transition state (TS) of the reaction SiCl(CH3)3(g) + Si(OOH)(OSiH3)3(g) → Si(CH3)3(OOSi(OSiH3)3)(g) + HCl(g), singlet path; second reactant: a molecular model of a hydroperoxide; surface modeled: silica | ωB97X-D3(BJ) | H-Cl distance (forming bond) 1.99 Å | H-Cl Mayer bond order (forming bond) 0.16
the aqueous cleavage of the Si-N bond of Si(NHSiH3)3-NH2 (a cluster model of silicon nitride) by water (helped by acetic acid), 3 further explicit waters, etchant at 1 mol/L, associative path | B3LYP-D4/C-PCM (remark: this method missed its lab check; ωB97M-V's Si-N barriers are far below those from measured etch rates) | Gibbs energy rise at 25 °C (between the two points that set ωB97M-V's barrier) 54.6 kJ/mol
cubic yttrium oxide, nitrogen–germanium complex (N_O–Ge_Y), charge +4, C1 symmetry, local vibrational mode: the 3rd highest of 4 found about its light atoms | r2SCAN | angle of the motion from a ⟨100⟩ direction (for the defect's N) 17 degrees
α-Ga2O3 (R-3c), Si on O's site | HSE06 (remark: an unsure finite-size correction; the host's gap may be too narrow) | transition level above valence band (+6/+4) 2.60 eV | transition level below conduction band (+6/+4) 2.04 eV